Simulation summary

[HSE06 on r2SCAN geometries] amorphous In-Zn oxide (In:Zn = 1:1), O atom (bonded to 2 In and 2 Zn; 3.00 Å from the defect) at interstitial H (charge -1; as H on metal; nearest metals Zn at 1.7 Å, In at 1.9 Å, Zn at 2.5 Å, Zn at 3.2 Å and In at 3.3 Å) (remark: such values missed their lab check; a learned potential made the glass; usually not the lowest form at this charge): nuclear quadrupole coupling constant C_Q of ¹⁷O = 2.91 MHz